Simulation summary

1. ordered GeS0.2Se0.4Te0.4 (R3m): PET-OMAD-S (machine-learned potential) elastic modulus C44 34.52 GPa, VRH Poisson's ratio 0.254, polycrystalline longitudinal sound velocity 3.626 km s⁻¹, transverse acoustic velocity vT in polycrystalline form 2.083 km s⁻¹, Debye temperature from elastic constants 242.2 K
2. Li2TeBr4I2 (I4/m): HSE formation energy -0.83 eV/atom
3. Ca2SnBi (P4/mmm): LDA N(E) within ~0.4 eV of EF 0.467 states/eV per atom
4. GaTaF6 (Fm-3m): GGA-PBEsol conduction-band effective mass 3.28 m_0